Compound & Theory & Remark & κ$_{min}$ (Cahill-Pohl, 300 K) [W/mK] & Cahill-Pohl minimum thermal conductivity at high temperature [W/mK] & Longitudinal wave velocity [km s⁻¹] & Shear-wave velocity V$_S$ [km s⁻¹] \\
\hline
amorphous In95Ga5 oxide & r2SCAN+rVV10 & a learned potential made the glass & 0.86 & 0.94 & 4.81 & 2.40 \\
amorphous Si51B27Na22 oxide & r2SCAN+rVV10 & a learned potential made the glass & 0.98 & 1.1 & 5.22 & 3.07 \\